At the DFT-r2SCAN level, Zn in the symmetric tilt Σ3(111)/[1$\bar{1}$0] GB of fcc Rh (site of lowest segregation energy, one solute atom per 0.75 nm²) shows a shortest Zn-Rh distance from the solute of 2.69 Å, a Bader charge of the Zn solute of 0.51 e and a Voronoi volume of the Zn solute of 13.7 Å³.